{"formula": "Mo4Rh5Zn", "sg": "P4/mmm", "xc": "DFT (PBEsol)", "remark": "without LO-TO splitting", "highest phonon wavenumber at q = 0 (without LO–TO splitting) [cm-1]": 258}